DFT results

Task: estimate the r2SCAN+D3(BJ) result for intermetallic La3RhZn2 in P4/mmm, No. 123.
Answer: theoretical band gap 0.00 eV

Task: estimate the r²SCAN result for ReB2-type RuB2.
Answer: formation energy -0.30 eV per atom

Q: What does SevenNet-l3i5 (machine-learned potential) give for HfZrB4 in Pmmm?
A: The volume is 10.2 Å³ per atom.

Q: What does PBEsol give for FrLuTe2 in P63/mmc (remark: without LO-TO splitting)?
A: The highest zone-center phonon is 153 cm⁻¹.